## CdHgI₄ in P4̄m2, no. 115
vdW-DF results
bulk elastic modulus: 10 GPa

## Li₂BaTa₂O₇ in I4/mmm, no. 139
MACE-MPA-0+D3(BJ) (machine-learned potential) results
bulk elastic modulus: 112 GPa